| Crystal | Space group | System | Theory | Remark | Work function change relative to the clean surface [eV] |
|---|---|---|---|---|---|
| Cu | Fm-3m, cubic | I atom adsorption on the (111) surface, fcc-site I* at the step with bonds to 2 Cu(edge) and 1 Cu(terrace), 1 I* per 7.6 Å of close-packed B step (triangular microfacet), unreconstructed vicinal (332), 11.7 Å terraces | GGA-PBEsol | converged only to about 0.04 eV | -0.05 |
| RuAl | Pm-3m, cubic | O atom adsorption on the (110) surface, unreconstructed (5 4 -1), [1-11]-oriented steps, w = 10.9 Å, step-site O at 1 per 10.3 Å of step, coordination 1 Al(edge) + 1 Al(terrace) + 1 Ru(edge) | GGA-PBEsol | converged only to about 0.04 eV | 0.15 |
| Mo | Im-3m, cubic | foreign Pt atom on the (110) crystal face, unreconstructed vicinal (5 4 -1) surface, steps along [1-11], terrace width 11.5 Å, one Pt per 8.1 Å of step length, Pt substituting for a surface-layer Mo atom at the foot of the step | GGA-PBEsol | converged only to about 0.04 eV | 0.03 |